crystal; space group; case; theory; min. optical phonon freq. at Γ (imag. as negative) [cm⁻¹]
monoclinic CdSnGe2As4; Cm, monoclinic; -; PET-OMat-S (machine-learned potential); 27.45
MgBr2; -; free-standing 2D crystal; DFT-r2SCAN; 94.34
PbTiO2S; P4/mmm; at 5 GPa; PET-OMat-S (machine-learned potential); -286.7
D022 NbAl3; I4/mmm; +1.5% biaxial strain in the (001) plane; MACE-MPA-0 (machine-learned potential); 180.0